Computed values

* columbite nickel(II) niobate(100) slab, half a plane of Ni termination above O: r2SCAN+U E_surf 1.28 J/m2
* kukharenkoite-(La) (Ba2La(CO3)3F), (100) surface plane, 2 O termination above O: r2SCAN E_surf 0.41 J/m2
* BaMnSb2(105) slab (space group I4/mmm), half a plane of Sb termination above Mn: r2SCAN+rVV10 E_surf 0.66 J/m2
* Nb2Co21B6(111) slab (space group Fm-3m), 3 Co termination above 3 Co and 3 B: r2SCAN E_surf 2.73 J/m2
* CoSbS (cobalt sulfoantimonide) (space group P2_13), (100) surface plane, SbS termination above Co: r2SCAN E_surf 0.97 J/m2
* β-rhenium(IV) chloride(001) slab (space group P2/c), Cl termination above Cl and Cl: r2SCAN+rVV10 E_surf 0.14 J/m2
* YNb6Sn6 (space group P6/mmm), (10-11) surface, ending in 2 Sn over 3 Nb: r2SCAN E_surf 1.59 J/m2
* Tm2Mo2C3(100) slab (space group C2/m), half a plane of C termination above Tm: r2SCAN E_surf 2.59 J/m2
* Sr5Bi3(0001) slab (space group P6_3/mcm), half a plane of Sr termination above Sr3Bi3: r2SCAN+rVV10 E_surf 0.56 J/m2
* Ba10Al3Ge7(10-11) slab (space group P6_3/mcm), AlGe termination above Ba: r2SCAN E_surf 0.64 J/m2
* C8H8DyNO9(100) slab (space group P-1), H (out of HO) termination above H, H, O (out of HO) and CH: r2SCAN+rVV10 E_surf 0.21 J/m2
* CoNiAl2(001) slab (space group P4/mmm), half a plane of Ni termination above Al: r2SCAN E_surf 2.61 J/m2
* Pd5SbAs(112) slab (space group P4/mmm), 2 Pd termination above PdSbAs: r2SCAN E_surf 0.97 J/m2
* ScRuSn(103) slab (space group I4/mmm), half a plane of Ru termination above Sc: r2SCAN E_surf 1.58 J/m2
* SrHg2 (space group Imma), (001) surface, ending in 2 Hg over Sr: r2SCAN E_surf 0.74 J/m2
* PuTcB4(100) slab (space group Pbam), B (out of PuTcB2) termination above B, PuTcB (out of PuTcB2) and B: r2SCAN E_surf 2.76 J/m2
* NiCr2S4(30-1) slab (space group C2/m), 2 S termination above NiCr2: r2SCAN E_surf 0.74 J/m2
* LaTiGe3(0001) slab (space group P6_3/mmc), half a plane of Ti termination above LaGe3: r2SCAN E_surf 1.33 J/m2
* PtSi (platinum monosilicide) (space group P4/nmm), (100) surface plane, PtSi termination above PtSi: r2SCAN E_surf 1.30 J/m2
* C7H3NO4Pb(10-1) slab (space group P2_1/c), H (out of OH2) termination above O (out of CO), CH, C, O, half a plane of Pb2C4, O, C (out of CO), C, OH (out of OH2) and N: r2SCAN+rVV10 E_surf 0.29 J/m2
* ScTi2N(100) slab (space group Cmmm), ScTi2N termination above ScTi2N: r2SCAN E_surf 1.66 J/m2
* Na2Si2O5 (disodium disilicate) (space group P2_1/c), (10-2) surface plane, O termination above O and Si: r2SCAN E_surf 1.26 J/m2
* Mg2InGa2(100) slab (space group P4/mbm), half a plane of In termination above Ga: r2SCAN E_surf 0.61 J/m2
* Ho2Cu(SO4)2(TeO3)2(001) slab (space group P-1), Ho termination above O: r2SCAN E_surf 0.71 J/m2
* CdGa4As4S (space group R3m), (11-20) surface, ending in CdGa4As4S over CdGa4As4S: r2SCAN E_surf 0.65 J/m2
* NaReO4 (sodium rhenate(VII)) (space group I4_1/a), (112) surface plane, O termination above O, O and O: r2SCAN E_surf 0.23 J/m2
* ScAl3C3(0001) slab (space group P6_3/mmc), half a plane of Sc termination above C: r2SCAN E_surf 2.58 J/m2
* EuRu2Si2(103) slab (space group I4/mmm), Ru termination above Si: r2SCAN E_surf 1.62 J/m2
* Cu2BeSiSe4(102) slab (space group I-42m), Cu2BeSiSe4 termination above Cu2BeSiSe4: r2SCAN E_surf 0.44 J/m2
* Ca2V2O7(O2) (space group C2/c), (001) surface plane, O termination above O: r2SCAN E_surf 0.45 J/m2
* LaMg2NbN4 (space group Pmn21), (110) surface, ending in La over N: r2SCAN E_surf 1.10 J/m2
* Sc4PdAgZn2(10-11) slab (space group R-3m), half a plane of Ag termination above Sc: r2SCAN E_surf 1.53 J/m2